Formula & System & Method & Remark & Harmonic frequency [cm⁻¹] & Harmonic vibrational frequency upon H-to-D isotopic substitution [cm⁻¹] \\
\hline
OH-terminated α-Al2O3(0001) with 15.3 bridging OH nm⁻² & band of the O-H stretch of hydrogen-bonded OH bonded to two Al (one mode per cell) at the reacting site after the step O-MoF5* + H2O → O-MoF4(OH)* + HF (earlier: MoF6 binds at O-H and loses F as HF), in-plane cell area of 1.4 nm² & r2SCAN+rVV10 & such values missed their lab check in r2SCAN+rVV10; the product may have lower forms & 3745 & 2729 \\